{"formula": "V_O–N complex near the a-SiO2/a-InGaZnO4 interface", "case": "0.3 Å into the amorphous SiO2 from interface 1", "xc": "HSE06", "remark": "one site in one model; a metastable level; the defect moves or rebonds away from this site; a nearby site is lower; a lower state of another sort isn't counted; includes a wider rearrangement of the stack; an unsure charge correction; its depth differs with its charge; this method missed its lab check", "Fermi level above the amorphous InGaZnO4 VBM at which charge states +4 and +3 have equal formation energy [eV]": 1.60}